Simulation summary

[r²SCAN+rVV10//rev-vdW-DF2] the reaction AlHCl2* → AlHCl* + Cl* on Al/Ni-terminated NiAl(110) (remark: the same calculation in rev-vdW-DF2 missed its lab check; no saddle was found on the path): energy of the proposed path's top above the adsorbed reactant = 0.41 eV, energy of the proposed path's top relative to the gas-phase reactant = -1.83 eV
[LC-ωPBE-D3(BJ)/SMD//B3LYP-D4] aqueous-phase hydrolytic Si–Br bond scission facilitated by NH3 in the Si(SiH3)3–Br cluster representing a halogen-etched Si surface, 3 further explicit waters, etchant at 1 mol/L, direct path with no adduct (remark: this method missed its lab check; the change with temperature is unreliable; rough, as its top isn't a saddle): log10 of the Eyring rate per bond in s⁻¹ (80 °C, 1 mol/L of etchant) = 6.8
[PBEsol] (Y, F) co-doped anatase TiO2 (2 Y_Ti + 2 F_O in 8 f.u.), lowest arrangement found, stress-free (remark: the same calculation in r2SCAN+rVV10 missed its lab check; the rutile cell is partly reconstructed; the anatase cell is partly reconstructed; these methods wrongly put other TiO2 phases below rutile): energy relative to the rutile phase = -118.8 meV per formula unit
[ωB97M-V/SMD//B3LYP-D4] oxidation by H2O2(aq) combined with F⁻ of the germanium-silicon bond in the GeH2(SiH3)-SiH3 cluster used to model SiGe, 3 further explicit waters, etchant at 1 mol/L, its parts already together, multistep oxidation (remark: this method missed its lab check): Gibbs energy of the fourth transition state relative to the separated reactants (Ge-O forms, O-O breaks and H transfer, 25 °C) = 95.2 kJ/mol, Gibbs energy of the product complex relative to the separated reactants (25 °C) = -391.6 kJ/mol
[PBEsol + Boltzmann transport with a constant mean free path] BaPt (P6_3/mmc, #194), r2SCAN structure (remark: the same calculation in r2SCAN missed its lab check; a component's sign depends on the scattering that is assumed): ordinary weak-field Hall coefficient at 295 K (negative if electron-like) (field along a) = -10.7 ×10⁻¹⁰ m³/C, ordinary weak-field Hall coefficient at 295 K (negative if electron-like) (field along c) = 11.7 ×10⁻¹⁰ m³/C, ordinary weak-field Hall coefficient at 295 K (negative if electron-like) (averaged over directions) = -3.26 ×10⁻¹⁰ m³/C
[transition-state theory on rev-vdW-DF2//r²SCAN+rVV10 (no better than guessing on published processes)] bare Mo(110) vs. AlN(0001) with every outermost Al atom capped, NH2:NH3 = 3:1, initial uptake of MoO2Cl2 with no inhibitor, precursor at 10 Pa (remark: this method missed its lab check on sticking probabilities; first steps on ideal surfaces, not a film's selectivity; the limits are for a further step that takes 1 s or no time; this approach missed its lab check on selectivity; uptake on AlN is rough; uptake on Mo(110) may be too high): lower limit of log10 of the uptake rate on Mo(110) over that on AlN (250 °C) = 3.9, lower limit of log10 of the uptake rate on Mo(110) over that on AlN (400 °C) = 4.4, lower limit of log10 of the uptake rate on Mo(110) over that on AlN (550 °C) = 4.6, upper limit of log10 of the uptake rate on Mo(110) over that on AlN (250 °C) = 7.1, upper limit of log10 of the uptake rate on Mo(110) over that on AlN (400 °C) = 6.8, upper limit of log10 of the uptake rate on Mo(110) over that on AlN (550 °C) = 6.6
[scalar-relativistic r²SCAN] two-atom system of uncharged Ti and Pd in free space, lowest electronic state found, classical scattering by the repulsive part of the potential, by centre-of-mass energy (remark: not checked against measurements): momentum-transfer cross section (at 100 eV) = 3.79 Å², momentum-transfer cross section (at 300 eV) = 2.42 Å², momentum-transfer cross section (at 1000 eV) = 1.36 Å², momentum-transfer cross section (at 3000 eV) = 0.701 Å²
[HSE06] bixbyite indium sesquioxide (Ia-3, #206), N at the O position neighboring H in an interstitial position, charge +1, spin 1/2, about C1 symmetry, nucleus: In with 5 O at 2.14 to 2.32 Å and 1 N at 2.15 Å, 2.15 Å from the atom with the most spin (remark: this charge is never the stable one; the isotropic part lacks core polarization): principal ¹¹⁵In hyperfine value (smallest in size) = -194 MHz, principal ¹¹⁵In hyperfine value (middle in size) = -197 MHz, principal ¹¹⁵In hyperfine value (largest in size) = -205 MHz
[r²SCAN + transition-state theory with a kT/h prefactor] Si dangling bond back-bonded to two N and one O near the Si2N2O/Si(001) interface, 3.4 Å into the amorphous Si2N2O from interface 2, total charge 0, reaction: Si-H + H′2 → Si-H′ + HH′ (remark: one path at one site in one model; not checked against measurements): log10 of the zero-point-corrected forward rate per second (at 125 °C) = -17.1, log10 of the zero-point-corrected forward rate per second (at 400 °C) = -4.6, log10 of the zero-point-corrected reverse rate per second (at 125 °C) = -17.1, log10 of the zero-point-corrected reverse rate per second (at 400 °C) = -4.6
[r²SCAN ΔSCF on r²SCAN+rVV10 geometries] unpassivated silicon (100) in the p(2×2) tilted-dimer structure, Si atom (bonded to 3 C and Cl) of intact adsorbed SiMe3Cl, coverage 0.85 per nm² (remark: its lab check passed, but had no case like this; at best metastable, as a reacted form is lower; less sure, as electrons probably drifted into a level that the hole pulls down): core-level Si 2p3/2 binding energy (from the vacuum level of the adsorbate-free surface, calibrated to one measured line) = 106.96 eV, core-level Si 2p3/2 binding-energy shift (relative to the substrate's own line) = 2.72 eV, final-state (screening) part of the Si 2p3/2 shift (relative to the substrate's own line) = 1.55 eV
[r2SCAN] copper (Fm-3m, #225), Al_Cu-O_i pair, 108-site supercell, 4.05 Å apart, sharing 1 host neighbour, O beside 6 Cu: shortest O-Cu distance = 1.96 Å
[r2SCAN] gallium(III) nitride (P6_3mc, #186), Mg interstitial at a threading edge dislocation, Burgers vector 1/3⟨11-20⟩, line along [0001], glide plane (1-100), core structure: 8 ring, one defect per 10.4 Å of line: distance from Mg to its nearest atom (in the bulk, charge +2) = 2.04 Å, Löwdin charge of Mg (in the bulk, charge +2) = 1.74 e
[HSE06] N vacancy in the near-interface region of a SiO2/Si3N4 heterostructure, 3.1 Å into the amorphous Si3N4 from interface 1, at a site bonded to 3 Si (remark: one site in one model): net spin moment (charge state +1) = 0.00 μB, shortest distance across the vacancy, Si-Si (charge state +1) = 2.82 Å
[r²SCAN+rVV10] short-circuited TiN(111)/Al0.67Sc0.33N(0001)/TiN(111) capacitor with a wurtzite film and Ti-terminated electrodes, 8 cation planes thick, ordered alloy with zigzag chains of the rarer cation, at +2% biaxial strain, rock-salt TiN strained to fit the film, abrupt single-domain model (remark: not checked against measurements): out-of-plane zero-field polarization of the structure in the film's middle (counted from the layered hexagonal structure) = 99.9 μC/cm², electric displacement field in the film's middle = 103.0 μC/cm², out-of-plane strain in the film's middle (relative to the bulk at the same in-plane lattice) = 1.1 %, mean out-of-plane polar cation-anion offset in the bulk = 0.43 Å
[r²SCAN ΔSCF on r²SCAN+rVV10 geometries] H-terminated Ge(100)-(2×1) (one H per dimer atom), Mo atom (in ClMoO2; bonded to 2 O and Cl, and to Ge of the surface) of the adsorbed product of the step Ge-H* + MoO2Cl2 → Ge-MoO2Cl* + HCl, coverage 0.78 per nm² (remark: its lab check passed, but had no case like this; its calibration, in a metal, may not carry over; the product may have lower forms; less sure, as electrons probably drifted into a level that the hole pulls down; less sure for a transition metal in a compound): core-level Mo 3d5/2 binding energy (from the vacuum level of the adsorbate-free surface, calibrated to one measured line) = 235.17 eV
[HSE06 + transition-state theory with a kT/h prefactor] near-interface Si dangling bond with three Si back-bonds at Al2O3/Si(001), 0.9 Å into the Si from interface 1, the upper (001) face of Si against Al2O3, total charge 0, reaction: Si-H + H′2 → Si-H′ + HH′ (remark: one path at one site in one model; more than one step, with one saddle converged; this method missed its lab check): log10 of the zero-point-corrected forward rate per second (at 125 °C) = -7.2, log10 of the zero-point-corrected forward rate per second (at 400 °C) = 1.3, log10 of the zero-point-corrected reverse rate per second (at 125 °C) = -7.2, log10 of the zero-point-corrected reverse rate per second (at 400 °C) = 1.2